Calculated properties

[harmonic transition-state theory on r2SCAN+rVV10//rev-vdW-DF2] reaction Si2H6* + Cl* → SiH3SiH2* + HCl* on Si-terminated CoSi2(111) (remark: the same calculation in rev-vdW-DF2 missed its lab check on barriers; an adsorbed state has a lower form, perhaps behind a barrier; a lower minimum lies just before the saddle; DFT didn't follow the whole path): base-10 logarithm of the per-site forward rate constant in s⁻¹ at 200 °C and unit coverages = 5.0, base-10 logarithm of the per-site forward rate constant in s⁻¹ at 300 °C and unit coverages = 6.2, base-10 logarithm of the per-site forward rate constant in s⁻¹ at 400 °C and unit coverages = 7.0
[transition-state theory on ωB97M(2)//PBE0-D3(BJ)] the gas-phase reaction Ti(NHtBu)(OMe)3 → Ti(NH2)(OMe)3 + Me2C=CH2 (remark: not checked against measurements): log10 k∞ (s⁻¹) at 200 °C = -18.7, log10 k∞ (s⁻¹) at 300 °C = -13.0, log10 k∞ (s⁻¹) at 400 °C = -9.1
[r2SCAN+rVV10] H-terminated Si0.5Ge0.5(100)-(2×1) with one H per dimer atom, etch step (*Ge)2(*SiH)GeH + F(g) → (*Ge)2(*SiH)Ge• + HF(g) (F• taking H), simulation cell of 1.22 nm² (remark: one random arrangement of the alloy): zero-point energy correction to the reaction energy from separated reactants to separated products = 0.05 eV
[r2SCAN+rVV10] rutile TiO2 with 1 Ca for Ti and 1 O vacancy in 8 formula units, lowest arrangement found, stress-free, space group Cm (remark: not checked against measurements): average bond length at the Ti sites = 1.905 angstrom, shortest bond distance involving titanium = 1.718 angstrom, effective coordination number of Ti = 5, largest titanium shift from the ideal position = 0.44 angstrom, average bond length at the Ca sites = 2.279 angstrom, shortest bond distance involving calcium = 2.227 angstrom
[rev-vdW-DF2] the reaction cyclo[CCHCHCH(O)CHCH]* → cyclo[CCCHCH(O)CHCH]* + H* on Mo(110) (remark: this method missed its lab check): forward activation barrier from the adsorbed reactant = 0.37 eV
[HSE06 on r2SCAN geometries] amorphous InGaZnO4 (cooled at 3 K/ps), O atom (bonded to 2 In and 2 Zn; 3.95 Å from the defect) at interstitial H (charge +1; as a hydroxyl; nearest metals In at 2.3 Å, Zn at 2.4 Å, Zn at 2.4 Å, Ga at 2.7 Å and In at 2.8 Å) (remark: such values missed their lab check; a learned potential made the glass; includes a lasting rearrangement of the glass): C_Q (e²qQ/h) of ¹⁷O = -2.30 MHz
[TASK on r2SCAN+rVV10 geometries] wurtzite AlN(0001) thin-film capacitor with its top and bottom Au(111) electrodes shorted together, 8 cation layers thick, fcc Au strained to match the film, abrupt interfaces, single domain (remark: not checked against measurements; the electrode is strained by up to 6.6%): E_⊥ in the film (normal to the film plane, negative if opposing P) = -6.7 MV/cm
[r2SCAN with a full core hole] a-In–Ga–Zn–O with cation ratio In:Ga:Zn = 4:2:3, O atom (neighbours Zn at 1.95 Å (which has 5 O), In at 2.14 Å (5 O), In at 2.26 Å (5 O), In at 2.28 Å (5 O)), quenched structure 3, no defects, broadening of 1 eV, energy axis shifted so the ZnO peak matches experiment (remark: not checked against measurements; a learned potential made the glass): O K-edge absorption intensity at the top of peak 1 of 4 (as a cross section) = 1.00 Mb, O K-edge XANES peak height (absolute cross section, 2nd of 4 peaks) = 1.05 Mb, O K-edge absorption cross section at the 3rd of 4 peaks = 0.80 Mb, σ_abs at the 4th of 4 O K-edge maxima = 0.46 Mb
[PBEsol on HSE06 geometries] baddeleyite-type HfO2, Cu interstitial, charge 0, spin 1/2, about C1 symmetry, nucleus: Cu with 4 O at 1.95 to 2.37 Å and 4 Hf at 2.57 to 2.74 Å, part of the defect and with the most spin (remark: transition-metal guests' couplings missed their lab check; this charge is never the stable one): isotropic hyperfine coupling constant a_iso for ⁶³Cu = 1924 MHz, anisotropic part (A∥ − A_iso)/2 of the ⁶³Cu hyperfine interaction = 35.5 MHz
[r2SCAN+rVV10//rev-vdW-DF2] surface-bound CH2CHNH2 on silicon-terminated NiSi2(111) (remark: the same calculation in rev-vdW-DF2 missed its lab check): adsorption energy E_ads (negative = bound) = -1.25 eV, ΔE_form with CH4, NH3 and H2 gases as the energy reference = 1.88 eV
[rev-vdW-DF2] bare Ir(111), ordered monolayer of the phosphonic acid C8H19O3P (R-PO(OH)2 → RPO3H* + ½ H2, R = octyl), 5.24 molecules per nm², 1 per cell (remark: this kind of calculation missed its lab check): monolayer height, measured from the uncoated surface's highest atom to the molecules' highest atom with H omitted = 12.8 angstrom
[rev-vdW-DF2] the reaction CH3NH* → CH2NH* + H* on Al-terminated Al3Ta(110) (remark: not checked against measurements): reaction energy at infinite separation of the adsorbed species = 1.19 eV
[r2SCAN+rVV10 on r2SCAN geometries] Y atom inserted into amorphous Si3N4, charge state q = +1, arithmetic mean over cells (remark: not checked against measurements; a learned potential made the glass; the guest binds to a flaw of the glass in some cells; a lower path may be missing): energy barrier to migrate 10 Å from the most stable site = 5.93 eV
[PW6B95-D3(BJ)//ωB97X-D3(BJ)] the gas-phase protolysis Ga(CH3)3 + H2O2 → Ga(CH3)2(OOH) + CH4 (remark: the same calculation in ωB97M-V missed its lab check on activation energies): singlet TS enthalpy relative to isolated reactants (T = 298 K) = 34.1 kJ/mol
[ωB97M(2)//PBE0-D3(BJ)] gas-phase reaction TaF4(NEt2) → TaHF4 + EtN=CHMe (remark: not checked against measurements): reaction enthalpy at 298 K = 204.4 kJ/mol
[rev-vdW-DF2//r2SCAN+rVV10] amorphous Si2N2O with 1.7 NH2, 3.4 OH and 3.4 NH per nm², etch step (*NH)(*O)SiF2 + HF(g) → (*O)SiF3···*NH2 (HF adding across the Si-N back bond; once the site has reacted with 1 HF), at the Si that starts bonded to F at 1.58, F at 1.60, O at 1.62 and N at 1.68 Å, 1.18 nm² cell (remark: not checked against measurements; its edge-sharing tetrahedra may be unusually reactive; one patch of a glass that a learned potential made; one site of one small amorphous model; the surface is metastable, as it has a lower form): relative energy of the product (separated reactants = 0) = -0.46 eV